* amorphous Si3N4 with surface densities of 4.3 NH2 and 4.3 NH per nm², methoxo(methyl)bis(methylcyclopentadienyl)hafnium adsorbed, 1.16 nm² cell: HSE06-D3(BJ)//r²SCAN+rVV10 (remark: not checked against measurements; one patch of a glass that a learned potential made; the slab has a lower form) molecular adsorption energy (negative if bound) -1.20 eV
* a-SiO2 with a surface OH coverage of 4.1 per nm², HCOOH adsorbed, 1.45 nm² cell: ωB97M-V//r²SCAN+rVV10 (remark: not checked against measurements; one patch of a glass that a learned potential made; the slab has a lower form) molecular adsorption energy (negative if bound) -0.86 eV
* amorphous Al2O3 with 7.2 OH per nm², HCOOH adsorbed, 1.11 nm² cell: ωB97M-V//r²SCAN+rVV10 (remark: not checked against measurements; includes a surface proton's move; one patch of a glass that a learned potential made; the slab has a lower form) molecular adsorption energy (negative if bound) -1.23 eV
* bare Cu(111) slab, HfCl4 adsorbed on a full inhibitor layer of diethyl sulfide (bound by Et2S → C4H9S* + ½ H2; 2.7 per nm²), less one molecule per cell,, 1.48 nm² cell: optB88-vdW//r²SCAN+rVV10 (remark: not checked against measurements) molecular adsorption energy (negative if bound) -1.23 eV
* bare W(110) slab, MoOF4 adsorbed on a full inhibitor layer of acetic acid (bound by AcOH → C2H3O2* + ½ H2; 7.4 per nm²), 1.48 nm² cell: optB88-vdW//r²SCAN+rVV10 (remark: not checked against measurements; the adsorbed precursor is ionized, so this holds only at about one per cell) molecular adsorption energy (negative if bound) -1.42 eV
* bare Ru(0001), 1-hexyne adsorbed, 1.01 nm² cell: RPBE//r²SCAN+rVV10 (remark: not checked against measurements) molecular adsorption energy (negative if bound) -1.83 eV
* a-Ta2O5 with a surface OH coverage of 4.7 per nm², bis(ethylcyclopentadienyl)ruthenium adsorbed on a full inhibitor layer of ethanol (bound by EtOH + OH* → C2H5O* + H2O; 4.7 per nm²), 1.27 nm² cell: r²SCAN+rVV10 (remark: not checked against measurements; one patch of a glass that a learned potential made; the slab has a lower form) molecular adsorption energy (negative if bound) -0.64 eV
* OH-covered wurtzite CoO(0001) (5.7 bridging OH/nm²) as a model for the native oxide on Co, tetrakis(dimethylamido)molybdenum adsorbed, 1.40 nm² cell: rev-vdW-DF2//r²SCAN+rVV10 (remark: not checked against measurements; an electron probably moves on adsorption; includes a rearrangement of the surface; its electronic state is in doubt; this method nearly closes the oxide's gap) molecular adsorption energy (negative if bound) -2.08 eV
* amorphous TiO2 with 4.1 OH per nm², trimethoxy(propyl)silane adsorbed, 1.46 nm² cell: rev-vdW-DF2//r²SCAN+rVV10 (remark: not checked against measurements; one patch of a glass that a learned potential made) molecular adsorption energy (negative if bound) -1.17 eV
* clean TiN(100), bis(cyclopentadienyl)ruthenium adsorbed on a full inhibitor layer of pyridine (bound by pyridine → C5H4N* + ½ H2; 4.5 per nm²), 1.78 nm² cell: optB88-vdW//r²SCAN+rVV10 (remark: not checked against measurements) molecular adsorption energy (negative if bound) -0.74 eV
* bare Mo(110) slab, trimethylaluminium adsorbed, 1.12 nm² cell: r²SCAN+rVV10 (remark: a lower, reacted state exists) molecular adsorption energy (negative if bound) -2.16 eV
* amorphous HfO2 with 6.7 OH per nm², (cyclopentadienyl)tris(dimethylamido)hafnium adsorbed on a full inhibitor layer of butyl(dimethylamino)dimethylsilane (bound by SiMe2(nBu)(NMe2) + H* → SiC6H15* + C2H7N; 2.5 per nm²), 1.19 nm² cell: r²SCAN+rVV10 (remark: not checked against measurements; one patch of a glass that a learned potential made) molecular adsorption energy (negative if bound) -0.75 eV